Calculated properties

Compound; System; Theory; Remark; Result
gaseous GaMe2(SiH3); name: dimethyl(silyl)gallium; G0W0@ωB97X-D3(BJ)//ωB97X-D3(BJ); not checked against measurements; ionization energy of occupied level 8, counted from the highest, degenerate levels grouped 25.7 eV
gaseous AlMe2(GeH3); name: (germyl)dimethylaluminium; G0W0@ωB97X-D3(BJ)//ωB97X-D3(BJ); not checked against measurements; ionization energy of occupied level 8, counted from the highest, degenerate levels grouped 22.0 eV
gaseous AlMe2(CH2tBu); name: dimethyl(neopentyl)aluminium; G0W0@ωB97X-D3(BJ)//ωB97X-D3(BJ); not checked against measurements; "ionization energy of occupied level 8, counted from the highest, degenerate levels grouped 13.8 eV; ionization energy of occupied level 9, counted from the highest, degenerate levels grouped 14.1 eV; ionization energy of occupied level 10, counted from the highest, degenerate levels grouped 15.3 eV; ionization energy of occupied level 11, counted from the highest, degenerate levels grouped 17.7 eV; ionization energy of occupied level 12, counted from the highest, degenerate levels grouped 21.5 eV; ionization energy of occupied level 13, counted from the highest, degenerate levels grouped 22.1 eV"
gaseous SnF4(thf); name: tetrafluoro(tetrahydrofuran)tin; G0W0@ωB97X-D3(BJ)//ωB97X-D3(BJ); not checked against measurements; "ionization energy of occupied level 8, counted from the highest, degenerate levels grouped 14.8 eV; ionization energy of occupied level 9, counted from the highest, degenerate levels grouped 15.4 eV; ionization energy of occupied level 10, counted from the highest, degenerate levels grouped 15.9 eV; ionization energy of occupied level 11, counted from the highest, degenerate levels grouped 15.9 eV; ionization energy of occupied level 12, counted from the highest, degenerate levels grouped 16.4 eV; ionization energy of occupied level 13, counted from the highest, degenerate levels grouped 16.5 eV"
gaseous ZnCl(hmds); name: (bis(trimethylsilyl)amido)chlorozinc; G0W0@ωB97X-D3(BJ)//ωB97X-D3(BJ); not checked against measurements; "ionization energy of occupied level 8, counted from the highest, degenerate levels grouped 12.9 eV; ionization energy of occupied level 9, counted from the highest, degenerate levels grouped 13.7 eV; ionization energy of occupied level 10, counted from the highest, degenerate levels grouped 14.1 eV; ionization energy of occupied level 11, counted from the highest, degenerate levels grouped 14.5 eV; ionization energy of occupied level 12, counted from the highest, degenerate levels grouped 14.7 eV; ionization energy of occupied level 13, counted from the highest, degenerate levels grouped 14.7 eV"
gaseous AlCl2(NMe2); name: dichloro(dimethylamido)aluminium; G0W0@ωB97X-D3(BJ)//ωB97X-D3(BJ); not checked against measurements; "ionization energy of occupied level 8, counted from the highest, degenerate levels grouped 13.5 eV; ionization energy of occupied level 9, counted from the highest, degenerate levels grouped 14.2 eV; ionization energy of occupied level 10, counted from the highest, degenerate levels grouped 14.8 eV; ionization energy of occupied level 11, counted from the highest, degenerate levels grouped 15.6 eV; ionization energy of occupied level 12, counted from the highest, degenerate levels grouped 15.9 eV; ionization energy of occupied level 13, counted from the highest, degenerate levels grouped 16.7 eV"
gaseous Al(allyl)Me2; name: (allyl)dimethylaluminium; G0W0@ωB97X-D3(BJ)//ωB97X-D3(BJ); not checked against measurements; "ionization energy of occupied level 8, counted from the highest, degenerate levels grouped 16.4 eV; ionization energy of occupied level 9, counted from the highest, degenerate levels grouped 18.7 eV; ionization energy of occupied level 10, counted from the highest, degenerate levels grouped 21.6 eV; ionization energy of occupied level 11, counted from the highest, degenerate levels grouped 21.9 eV; ionization energy of occupied level 12, counted from the highest, degenerate levels grouped 25.4 eV"
gaseous GaCl2(iPr-amd); name: dichloro(N,N'-diisopropylacetamidinato)gallium; G0W0@ωB97X-D3(BJ)//ωB97X-D3(BJ); not checked against measurements; "ionization energy of occupied level 8, counted from the highest, degenerate levels grouped 12.7 eV; ionization energy of occupied level 9, counted from the highest, degenerate levels grouped 12.9 eV; ionization energy of occupied level 10, counted from the highest, degenerate levels grouped 13.3 eV; ionization energy of occupied level 11, counted from the highest, degenerate levels grouped 14.0 eV; ionization energy of occupied level 12, counted from the highest, degenerate levels grouped 14.6 eV; ionization energy of occupied level 13, counted from the highest, degenerate levels grouped 15.2 eV"
gaseous ZnH(NMe2); name: (dimethylamido)hydridozinc; G0W0@ωB97X-D3(BJ)//ωB97X-D3(BJ); not checked against measurements; "ionization energy of occupied level 8, counted from the highest, degenerate levels grouped 15.5 eV; ionization energy of occupied level 9, counted from the highest, degenerate levels grouped 17.1 eV; ionization energy of occupied level 10, counted from the highest, degenerate levels grouped 17.2 eV; ionization energy of occupied level 11, counted from the highest, degenerate levels grouped 20.1 eV; ionization energy of occupied level 12, counted from the highest, degenerate levels grouped 22.7 eV; ionization energy of occupied level 13, counted from the highest, degenerate levels grouped 27.1 eV"
gaseous Mg(NEtMe)(OH); name: (ethylmethylamido)(hydroxo)magnesium; G0W0@ωB97X-D3(BJ)//ωB97X-D3(BJ); not checked against measurements; "ionization energy of occupied level 8, counted from the highest, degenerate levels grouped 14.9 eV; ionization energy of occupied level 9, counted from the highest, degenerate levels grouped 15.7 eV; ionization energy of occupied level 10, counted from the highest, degenerate levels grouped 15.8 eV; ionization energy of occupied level 11, counted from the highest, degenerate levels grouped 16.0 eV; ionization energy of occupied level 12, counted from the highest, degenerate levels grouped 19.2 eV; ionization energy of occupied level 13, counted from the highest, degenerate levels grouped 21.2 eV"
gaseous TeH(NEt2); name: (diethylamido)hydridotellurium; G0W0@ωB97X-D3(BJ)//ωB97X-D3(BJ); not checked against measurements; "ionization energy of occupied level 8, counted from the highest, degenerate levels grouped 14.5 eV; ionization energy of occupied level 9, counted from the highest, degenerate levels grouped 15.5 eV; ionization energy of occupied level 10, counted from the highest, degenerate levels grouped 15.9 eV; ionization energy of occupied level 11, counted from the highest, degenerate levels grouped 18.3 eV; ionization energy of occupied level 12, counted from the highest, degenerate levels grouped 20.5 eV; ionization energy of occupied level 13, counted from the highest, degenerate levels grouped 20.6 eV"
gaseous Bi(OH)3; name: trihydroxobismuth; G0W0@ωB97X-D3(BJ)//ωB97X-D3(BJ); not checked against measurements; "ionization energy of occupied level 8, counted from the highest, degenerate levels grouped 29.9 eV; ionization energy of occupied level 9, counted from the highest, degenerate levels grouped 30.7 eV"
gaseous SbCl2(SH); name: dichloro(sulfanyl)antimony; G0W0@ωB97X-D3(BJ)//ωB97X-D3(BJ); not checked against measurements; "ionization energy of occupied level 8, counted from the highest, degenerate levels grouped 14.8 eV; ionization energy of occupied level 9, counted from the highest, degenerate levels grouped 18.1 eV; ionization energy of occupied level 10, counted from the highest, degenerate levels grouped 23.1 eV; ionization energy of occupied level 11, counted from the highest, degenerate levels grouped 24.9 eV; ionization energy of occupied level 12, counted from the highest, degenerate levels grouped 25.7 eV"
gaseous CHClBr2; name: dibromochloromethane; G0W0@ωB97X-D3(BJ)//ωB97X-D3(BJ); not checked against measurements; "ionization energy of occupied level 8, counted from the highest, degenerate levels grouped 21.0 eV; ionization energy of occupied level 9, counted from the highest, degenerate levels grouped 25.3 eV; ionization energy of occupied level 10, counted from the highest, degenerate levels grouped 28.1 eV"